First-principles data

missing O atom with H added, near the boundary of amorphous Al<sub>2</sub>O<sub>3</sub> on amorphous InGaZnO<sub>4</sub> (at a depth of 0.4 Å in amorphous Al<sub>2</sub>O<sub>3</sub> from interface 2) was studied in DFT (r2SCAN) (remark: one site in one model; includes a wider rearrangement of the stack; an unsure charge correction; a lower structure may be missing; the passivant doesn't stay bonded at the defect; binding against interstitial H probably comes from the glass's unlike sites, not an attraction; not checked against measurements), where its binding energy (positive if bound) relative to interstitial H 5.2 Å into the amorphous Al2O3 (Fermi level at mid-gap of amorphous InGaZnO4) equals 0.66 eV.